First-principles data

Crystal & Symmetry & Functional & Remark & CBM effective mass [m_e] \\
\hline
Sc2Se2Te & #71 & GAM & doubtful & 0.93 \\
CaGe2Br6 & #166 & r²SCAN+rVV10 & - & 0.42 \\
SnTi2S6 & C2/m & LDA & doubtful: the gap is so narrow that the bands may be inverted & 0.70 \\
AgBSe2 & #122 & PBEsol & - & 0.37 \\
Al7As4Sb3 & #160 & GAM & - & 0.08 \\
ScCd2BiO6 & #146 & PBEsol & - & 0.25 \\
ZnGa2SnN4 & I-4 & HSE06 & - & 0.15 \\
CdInPTe & #160 & LMBJ & - & 0.10 \\
InGaAl2N4 & P-42m & PBEsol & - & 0.21 \\
Ag2B2STe2Se & #5 & revTPSS & - & 0.22 \\
TlNbO4 & #13 & r²SCAN+D3(BJ) & - & 0.88 \\
Ge2Sc2S2Te3 & #160 & r²SCAN+rVV10 & - & 0.74 \\
Al3PAs2 & #186 & r2SCAN & - & 0.35 \\
Na2CdSiSe4 & #82 & rev-vdW-DF2 & - & 0.21 \\
Al3As2Sb & #44 & r2SCAN & - & 0.33 \\
InGaBr6 & #5 & optB86b-vdW & - & 0.37 \\